First-principles data

ordinary-density a-SiO2 constructed with a bond-switching algorithm, reaction Si-O + HCl → Si-Cl + H-O of one molecule with one Si-O bond, attack at the Si of one SiO4 unit, 1.63 Å bond picked for low final-state energy, leaving O shared by 2 Si with a bridging angle of 130° | r2SCAN on r2SCAN+rVV10 geometries (remark: not checked against measurements; the glass is a bond-switching model) | reactant complex energy with respect to the isolated molecule and the empty glass: -0.07 eV